Calculated properties

transition-state theory on r2SCAN+rVV10 (no better than guessing on published processes) predicts that the initial uptake of Hf(NO3)4 with no inhibitor on wurtzite CoO(0001) with 5.7 bridging OH per nm² (a model of cobalt's native oxide) versus amorphous SiO2 with 4.1 OH per nm² (P_prec = 10 Pa) (remark: this method missed its lab check on sticking probabilities; first steps on ideal surfaces, not a film's selectivity; one patch of a glass that a learned potential made; the limits are for a further step that takes 1 s or no time; the slab has a lower form; this approach missed its lab check on selectivity; uptake on oxidised Co may be too high) has a lower limit of log10 of the uptake rate on oxidised Co over that on SiO2 (150 °C) of 0.0 and a upper limit of log10 of the uptake rate on oxidised Co over that on SiO2 (150 °C) of 1.8.